Computed values

mBEEF gives Cs3SO4H in P-43m a formation energy of -1.7 eV/atom.

PBEsol predicts that YZn2AlSi in Imm2 (remark: without LO-TO splitting) has a highest zone-center phonon of 386 cm-1.

r2SCAN+rVV10 gives ZrSnS3Te in P3m1 a formation energy of -1.1 eV/atom.

HISS predicts that NiPt5Fe2 in I4/mmm (-3.6% biaxial strain in the (001) plane) has a volume of 14 Å³/atom.